First-principles data

tetragonal CrPt2Pd (#123); PBEsol+DMFT; maximum PM-phase persistent d-shell moment 3.697 Bohr magnetons; max. instantaneous d moment 3.902 Bohr magnetons
tetragonal CsNaLiTaS4 (#82); r2SCAN+D3(BJ)+SOC; volume 27.1 A^3/atom